Calculated properties

Formula & Space group & Method & Bulk modulus [GPa] \\
\hline
Sc$_3$Zr & P4/mmm, tetragonal & PET-OMat-S (machine-learned potential) & 57 \\